Formula, Space group, Case, Theory, Remark, Result
amorphous oxide of In and Ga in the atomic ratio 2:1, -, "In atom (bonded to 4 O; to 5 O without the defect; 2.53 Å from the defect) at an O vacancy holding one H (charge +1; as H on metal; the missing O was bonded to 4 In; nearest metals In at 2.2 Å, In at 2.2 Å, In at 2.5 Å, In at 2.6 Å and Ga at 3.6 Å)", r2SCAN, "not checked against measurements; a learned potential made the glass; without the cell's charged background, about 0.2 eV higher per unit of positive charge; with the core hole its sign may differ", "ΔEB(In 1s, initial state) with respect to the pristine-film In average 0.41 eV; initial-state indium 1s core-electron binding energy minus that of the same atom without the defect 0.39 eV"
quartz (SiO2), "P3_221, #154", "Zr atom occupying a Si lattice site neighboring a Zr atom occupying a Si lattice site (ZrSi–ZrSi), net spin 1 μB at charge +1 and 0 μB at charge 0", DD-r²SCAN, it has rearranged away from the named sites; the pair isn't bound at some charges; one vibration describes it poorly; such values missed their lab check, Huang–Rhys factor S for relaxation in charge state +1 from the geometry of charge state 0 96; effective phonon frequency ħΩ for charge state +1 in the +1/0 configuration coordinate diagram 21 meV; Huang–Rhys factor S for relaxation in charge state 0 from the geometry of charge state +1 100; effective phonon frequency ħΩ for charge state 0 in the +1/0 configuration coordinate diagram 21 meV; FWHM at 0 K of the luminescence from electron capture by a centre of charge +1 0.58 eV
sapphire (Al2O3), -, "Hf atom occupying an Al lattice site neighboring a vacancy on the O sublattice (HfAl–VO), charge -3, atom: Al with 3 O at 1.93 to 2.35 Å and 1 Hf at 2.51 Å, 1.3 Å from the defect", r2SCAN, -, Al Bader charge q (ground state) 1.52 e; Δq_Bader(Al) relative to the pristine bulk -0.99 e
"HfO2(-111) (monoclinic, clean surface)", -, "recoil ejection of O from the surface, kick along the outward normal to the O atom, which has 4 O-Hf bonds to the surface and lies 1.94 Å below the highest atom, 1.31 nm² cell at 0 K", r²SCAN molecular dynamics, not checked against measurements, "outward kinetic energy of escaped oxygen (estimated, 13.7 eV recoil) 0.62 eV"
near-interface O vacancy with 2 incorporated F atoms in an amorphous Al2O3/bixbyite In2O3(001) stack, -, 4.7 Å into the bixbyite In2O3 from interface 1, HSE06, one site in one model; not checked against measurements, binding energy (positive if bound) relative to 2 separate atoms of interstitial F 7.2 Å into the bixbyite In2O3 (Fermi level at the VBM of bixbyite In2O3) 4.22 eV; binding energy (positive if bound) relative to 2 separate atoms of interstitial F 7.2 Å into the bixbyite In2O3 (Fermi level at mid-gap of bixbyite In2O3) 4.22 eV
glassy TiSi2O6, -, "one Ar atom, at one cell's lowest site, centred 3.08 Å from the nearest atom of the undisturbed glass, closest contact Ar to O 3.13 Å", rev-vdW-DF2 on r²SCAN+rVV10 geometries, not checked against measurements; a learned potential made the glass, "insertion energy (from the gas phase, negative when bound) -0.20 eV"
wurtzite GaN, "P6_3mc, #186", "As atom occupying a N lattice site neighboring a Cd atom occupying a Ga lattice site (AsN–CdGa), charge 0, spin 1/2, about Cs symmetry", PBEsol on HSE06 geometries, -, total spin-up minus spin-down population of the As atoms 0.40 electrons; total spin-up minus spin-down population of the Cd atoms 0.10 electrons; total spin-up minus spin-down population of the Ga atoms 0.06 electrons; total spin-up minus spin-down population of the N atoms 0.43 electrons
a Si dangling bond (backed by three O) near the interface of SiO2 on Si(001) (model 2), -, "2.6 Å into the amorphous SiO2 from interface 1, total charge 0, reaction: Si-Cl + H2O → Si-OH + HCl", HSE06 + transition-state theory with a kT/h prefactor, one path at one site in one model; not checked against measurements, base-10 logarithm of the zero-point-corrected forward rate in s⁻¹ at 125 °C -0.6; base-10 logarithm of the zero-point-corrected forward rate in s⁻¹ at 400 °C 5.2; base-10 logarithm of the reverse rate constant (s⁻¹) including zero-point energy at 125 °C -7.1; base-10 logarithm of the reverse rate constant (s⁻¹) including zero-point energy at 400 °C 1.3
monoclinic ZrO2, P21/c, "Pd on Zr's site, net spin 2 μB at charge +2 and 1 μB at charge +1, in a metastable form at charge +1", HISS, the same atoms are lower as another defect; the host itself traps this carrier about as well; this method missed its lab check, (1+/2+) level relative to the valence band maximum 0.94 eV; (1+/2+) level's depth below the conduction band minimum 5.20 eV
ordered GeSe0.25S0.75, "P-1, #2", "interstitial Ta (Ta_i), an ordered alloy", r²SCAN+rVV10, the spin is unsure; a lower state may be missing; this charge state isn't settled, "m_loc(Ta), q = +4, PAW-sphere projection 0.51 μB; m_loc(Ta), q = +3, PAW-sphere projection 0.92 μB; m_loc(Ta), q = -1, PAW-sphere projection 0.89 μB; m_loc(Ta), q = -2, PAW-sphere projection 0.55 μB"
AlN(10-10) with one NH2 adsorbed at each top-layer Al site and one H at each top-layer N site, -, "C atom (in C5H5Mg; bonded to H and 2 C; one of 2 alike) of the adsorbed product of the step N-H* + MgCp2 → N-Mg(C5H5)* + CpH, coverage 1.08 per nm²", r²SCAN ΔSCF on r²SCAN+rVV10 geometries, not checked against measurements; the product may have lower forms, "chemical shift of the C 1s binding energy against C with H, 2 C and Mg neighbours in magnesocene vapour -1.62 eV; initial-state part of the C 1s binding-energy shift relative to C bonded to H, 2 C and Mg in gas-phase MgCp2 -0.68 eV; ΔEFS(C 1s) relative to C bonded to H, 2 C and Mg in gaseous Mg(C5H5)2 -0.94 eV"
adsorbate-free Cu(111), -, "surface Cu atom (bonded to 9 Cu, and to Al of the adsorbate; level with the adsorbate-free surface's top heavy atom; one of 3 alike) beside intact adsorbed AlMe, coverage 1.14 per nm²", r²SCAN+rVV10, -, smallest bonded Cu–Cu distance 2.48 angstrom; maximum Cu–Cu bond length 2.56 angstrom; Cu–Al(ads) bond length 2.40 angstrom
Ir, "Fm-3m, #225", "surface step with line direction [1-12] on the (110) plane, unreconstructed, one layer high, from the vicinal (5 3 -1) surface with terraces 4.4 Å wide", LDA on rescaled PBEsol geometries, the same calculation in r2SCAN+rVV10 missed its lab check, formation energy per step-edge period 353 meV; E_step per unit length 75.4 meV/Å
the reaction MoCl5* → MoCl4* + Cl* on Mo(321) precovered with 5.4 Si per nm², -, 1.11 nm² cell, harmonic transition-state theory on r²SCAN+rVV10//rev-vdW-DF2, "the same calculation in rev-vdW-DF2 missed its lab check on clean surfaces' barriers; may be too fast, as any rise to the separated fragments isn't counted", "log10 γ at 300 °C, γ = reaction probability per gas-surface collision 0.0"
zinc-blende GaAs, F-43m, "Cr on Ga's site, charge -1, spin 2, about Cs symmetry, nucleus: Ga with 4 As at 2.41 to 2.46 Å, 4.07 Å from the atom with the most spin", r²SCAN on HSE06 geometries, -, N↑ − N↓ in the atom's Voronoi cell 0.021 electrons
β-Ga2O3, -, "Li atom occupying a Ga lattice site (LiGa), charge -1, spin 1/2, on the Ga site with 4 O at a mean 1.84 Å, about Cs symmetry, nucleus: O with 2 Ga at 2.01 Å and 1 Li at 2.03 Å, with the most spin", r²SCAN on HSE06 geometries, in a test radical the isotropic part was over 25% off the all-electron value, isotropic ¹⁷O hyperfine constant A_iso -96.0 MHz; anisotropic part b of the ¹⁷O hyperfine interaction (A∥ = a_iso + 2b) -122 MHz
6L MoS2 with layer sequence AbA–BcB–CaC–BcB–CaC–BcB (bottom to top), -, "sites lettered from the bottom, anions in capitals", HSE06 on r²SCAN+rVV10 geometries, not checked against measurements, fraction of the CBM probability density in layer 5 from the bottom 0.00 %; fraction of the CBM probability density in layer 6 from the bottom 0.00 %
gas-phase oxidative addition Ru(PhEt) + HF → RuH(PhEt)F, -, PhEt: ethylbenzene, ωB97X-D3(BJ), -, "r(F···H) in the product (cleaved bond) 2.49 angstrom; F-H Mayer BO (cleaved bond, product) 0.00; new Ru–F bond length in the product 1.93 angstrom; Mayer bond order (MBO) of the newly formed Ru–F bond in the product 0.64; new Ru–H bond length in the product 1.60 angstrom; Mayer bond order (MBO) of the newly formed Ru–H bond in the product 0.93"
4H-SiC, -, "Be atom occupying a Si lattice site neighboring a vanadium atom occupying a Si lattice site, 4H polytype, charge 0, spin 1/2, on the hexagonal site of Si and the quasi-cubic site of Si, about C1 symmetry, nucleus: V with 4 C at 1.85 to 1.97 Å, part of the defect, 4.45 Å from the atom with the most spin", r²SCAN on HSE06 geometries, -, N↑ − N↓ in the atom's Voronoi cell 0.010 electrons
ZrSi2, Cmcm, "free-standing 1.73 nm thick (010) film, 11 atomic layers, both faces Si-terminated and cut 2.14 Å above the next Zr layer, 300 K, current along [001]", PBEsol on rescaled r²SCAN geometries, not checked against measurements, ballistic conductance per unit width 12.1 G₀/nm; ballistic conductance per unit area 0.547 ×10¹⁵ S/m²; ratio of ballistic conductance per cross-sectional area to that of the bulk 1.45; conductivity relative to bulk at the same constant relaxation time 1.17
ordered Hf0.5Zr0.5O2, "Pc, #7", "Sc atom occupying a Hf lattice site neighboring a Sc atom occupying a Hf lattice site (ScHf–ScHf), polar orthorhombic phase, Hf and Zr in alternate (001) planes, charge 0", r2SCAN, "such values missed their lab check, which had only other elements", Zr 3d binding energy shift relative to defect-free bulk in the initial-state approximation (single atom 2.9 Å from the defect centre) -0.17 eV; Zr 3d binding energy shift relative to defect-free bulk in the initial-state approximation (single atom 3.2 Å from the defect centre) 0.18 eV
rhombohedral AlLaO3, "R-3c, #167", Pd atom occupying a La lattice site (PdLa), r2SCAN, -, "shortest Pd–O bond length, q = +1 1.92 angstrom; distance of the Pd atom from the lattice site, charge +1 0.92 angstrom; shortest Pd–O bond length, q = 0 2.07 angstrom; distance of the Pd atom from the lattice site, charge 0 0.85 angstrom; shortest Pd–O bond length, q = -1 2.17 angstrom; distance of the Pd atom from the lattice site, charge -1 0.72 angstrom"
"F atom transfer from adsorbed SiF3N(CH3)2 to the Si-terminated Mo5Si3(110) surface, leaving SiF2N(CH3)2*", -, -, harmonic transition-state theory on optB88-vdW//rev-vdW-DF2, the same calculation in rev-vdW-DF2 missed its lab check on barriers, "log10 kf(200 °C) in s⁻¹ 2.0; log10 kf(300 °C) in s⁻¹ 3.4; log10 kf(400 °C) in s⁻¹ 4.4; base-10 logarithm of the per-site reverse rate constant in s⁻¹ at 300 °C and unit coverages 0.5; log10 γ at 300 °C, γ = reaction probability per gas-surface collision -8.3"
nitrogen-vacancy–hydrogen complex near the interface of Si3N4-capped polar GaN, -, "6.0 Å into the GaN from interface 2, the N face, (000-1), of GaN against Si3N4", HISS, one site in one model; not checked against measurements, "binding energy of H relative to a free H atom (positive if bound), charge state +1 before and after binding 1.24 eV; binding energy of H relative to a free H atom (positive if bound), charge state 0 before and after binding 2.42 eV; binding energy of H relative to a free H atom (positive if bound), charge state -1 before and after binding 1.86 eV; H binding energy relative to the gas-phase atom (positive when bound, electron chemical potential at the GaN CBM) 2.06 eV"